{"formula": "clean Cu(111) surface", "case": "Ge atom (bonded to 4 N) of intact adsorbed Ge(NMe2)4, adsorption density 1.14 nm⁻²", "xc": "r2SCAN ΔSCF on r2SCAN+rVV10 geometries", "remark": "its lab check passed, but had no case like this; a 3p hole stands in for the 3d one; the hole is probably overscreened in this small cell", "Ge 3d5/2 binding energy (referenced to the Fermi level, calibrated to one measured line) [eV]": 31.78}